{"formula": "trigonal HfTi2SnC4", "sg": "#156", "xc": "DFT-PBEsol", "electron band mass [m_e]": 0.61}
{"formula": "Li2PbGeS3Se", "sg": "Cm", "xc": "DFT-PBEsol", "electron band mass [m_e]": 0.36}
{"formula": "Al2B2AsBi3", "sg": "C2", "xc": "hybrid DFT (HSE06)", "electron band mass [m_e]": 0.09}
{"formula": "tetragonal CuAgZnGeS4", "sg": "#82", "xc": "DFT (LDA)", "remark": "doubtful: the gap is so narrow that the bands may be inverted", "electron band mass [m_e]": 0.08}
{"formula": "Ba2Cu2HfSe3S2", "sg": "C2/m", "xc": "HISS", "electron band mass [m_e]": 0.42}
{"formula": "tetragonal MgAl2Te4", "sg": "#82", "xc": "DFT-PBEsol", "remark": "doubtful", "electron band mass [m_e]": 0.41}
{"formula": "Sc2SnO5", "sg": "Cmc21", "xc": "DFT (r2SCAN)", "electron band mass [m_e]": 0.51}
{"formula": "monoclinic Ba2CaSnTe4", "sg": "#10", "xc": "MVS", "remark": "doubtful", "electron band mass [m_e]": 0.40}